First-principles data

+2 charge state of a peroxide created by self-trapping of holes in a-In-Zn-O (In-to-Zn ratio of 1 to 1), on atoms within a few Å of an O site at the top of the valence band, originally bonded to Zn at 1.97 Å, Zn at 2.05 Å, In at 2.15 Å, In at 2.19 Å by DD-PBE0 (remark: a learned potential made the glass; not checked against measurements, and a related check on crystals missed; a single hole may be bound too weakly; one site in one model; includes a lasting rearrangement of the glass; a lower form of another sort isn't counted) -> effective correlation energy U_eff -1.26 eV
the reaction HBr* → Br* + H* on Si-terminated tetragonal WSi2(112) by rev-vdW-DF2 -> r(Br···H) of the scissile bond in the transition structure 1.59 angstrom, imaginary frequency of the transition state (magnitude, rigid slab) 49 1/cm, total net Bader charge of the adsorbed species in the TS geometry -0.22 e, zero-point energy correction to the forward activation energy -0.04 eV
amorphous Al2O3 on amorphous SiO2, Al atom (bonded to 3 O at 1.73 to 1.88 Å; 1.6 Å from the defect's centre; 1.1 Å into the amorphous Al2O3 from the interface) at an O vacancy (charge 0; 1.2 Å into the amorphous Al2O3 from the interface) in a stack by HSE06 hybrid DFT (remark: one small model of the interface) -> net charge on Al from ground-state IAO population analysis 0.90 e
reaction Ru(cyclo[CH2CHCHCHCHCH])(cymene)* → Ru(cymene)* + cyclo[CH2CHCHCHCHCH]* on Ru(0001), cymene: p-cymene by RPBE//rev-vdW-DF2 (remark: the barrier may be far too high, as the path may not begin at the reactant's lowest pose; no saddle, as the path falls straight to the products) -> E_max(proposed path) − E(adsorbed reactant) 0.17 eV